Simulation summary

Ge2Si in C2 was studied in hybrid DFT (HSE06), where its theoretical E_gap equals 1.28 eV.